Computed values

amorphous InGaZnO$_4$ generated with a cooling rate of 3 K/ps, O atom (bonded to 1 In and 2 Ga; 3.23 Å from the defect) at interstitial H (charge +1; as a hydroxyl; nearest metals Ga at 2.5 Å, Zn at 2.7 Å, Zn at 2.7 Å, In at 2.8 Å and Zn at 2.8 Å)
functional: LAK on r2SCAN geometries
remark: such values missed their lab check; a learned potential made the glass
¹⁷O quadrupole coupling constant (C_Q): 3.80 MHz